Simulation summary

HSE06 hybrid DFT predicts that a magnesium–silicon defect pair (Mg_Hf–Si_Hf) in o-HfO2 (space group Pca21, orthorhombic) (ground-state configuration in each charge state) (remark: not checked against measurements) has a lowest eigenvalue of the elastic dipole tensor in charge state -2, with the Fermi level at the VBM (positive for lattice expansion) of -10.0 eV, a middle of the three eigenvalues of the elastic dipole P, charge state q = -2, Fermi level pinned at the VBM, P > 0 for expansion of -4.0 eV and a P1 in the -2 charge state for EF = Ev (elastic dipole principal values ordered P1 ≥ P2 ≥ P3, positive for dilatation of the crystal) of 6.6 eV.